DFT results

adsorbate-free Ru(0001) surface, ordered monolayer of the carboxylic acid C12H25NO2 (R-COOH → RCOO* + ½ H2, R = 11-aminoundecyl), 4.54 molecules per nm², 2 per cell by rev-vdW-DF2 (remark: this kind of calculation missed its lab check; such changes were mostly too negative) -> work function difference (coated minus uncoated) -2.45 eV
bare wurtzite ZnO(10-10), ordered monolayer of the thiol C11H22S (R-SH → RS* + H*, R = undec-10-enyl, H* on a surface anion), 3.98 molecules per nm², 2 per cell by BEEF-vdW on rev-vdW-DF2 geometries (remark: this kind of calculation missed its lab check; such changes were mostly too negative) -> work function change upon coating (vacuum level shift, no band bending) -0.43 eV
bare rutile SnO2(110), ordered monolayer of the phosphonic acid C12H27O3P (R-PO(OH)2 → RPO3H* + H*, R = dodecyl, H* on a surface anion), 3.11 molecules per nm², 2 per cell by r2SCAN+rVV10 on rev-vdW-DF2 geometries (remark: this kind of calculation missed its lab check; sensitive to the slab's thickness; such changes were mostly too negative; a proton has passed between the heads, so the equation gives their average form) -> work function change upon coating (vacuum level shift, no band bending) -1.39 eV
adsorbate-free Al(111) surface, ordered monolayer of the sulfonic acid C18H38O3S (R-SO3H → RSO3* + ½ H2, R = octadecyl), 4.15 molecules per nm², 2 per cell by optB88-vdW on rev-vdW-DF2 geometries (remark: this kind of calculation missed its lab check; such changes were mostly too negative; noisy by about 0.05 eV; a thicker slab binds a little more weakly) -> work function difference (coated minus uncoated) -1.02 eV